| Formula | Theory | Separation work [J m⁻²] | d<sub>min</sub> (film–substrate) [Å] | Interfacial dipole energy [eV] |
|---|---|---|---|---|
| orthorhombic Sr<sub>2</sub>Nb<sub>2</sub>O<sub>7</sub>(010) on a rhombohedral RbNdO<sub>2</sub>(10-14) substrate | r2SCAN+rVV10 | 0.87 | 2.39 | -0.10 |